DFT results

Formula	Case	Method	Remark	Log10 of the net rate per site in s⁻¹, ignoring competing reactions (150 °C)	Log10 of the net rate per site in s⁻¹, ignoring competing reactions (250 °C)	Log10 of the net rate per site in s⁻¹, ignoring competing reactions (350 °C)	Log10 of the net rate per site in s⁻¹, ignoring competing reactions (450 °C)
methylated amorphous SiO2 (a model of SiOCH), with 2.8 Si-CH3 and 1.4 OH per nm², carrying the product of O-H* + Ru(C6H6)(chd) → O-Ru(C6H6)(chd·H)*	reaction Ru(C6H6)(chd·H)* + H2 → RuH(C6H6)(chd·H)* + H* (with that H on an atom that held the fragment), A = 1.45 nm², P = 10 Pa	transition-state theory on HSE06-D3(BJ)//r2SCAN+rVV10	not checked against measurements; a by-product's leaving isn't counted; a lower path may exist; a product has no bond to the surface, and might desorb; one patch of a glass that a learned potential made; other bonds change too; the product can fall back, so it assumes a further step that takes 1 s; the slab may have a lower form; with estimated vibrations	-12.2	-9.3	-7.4	-7.3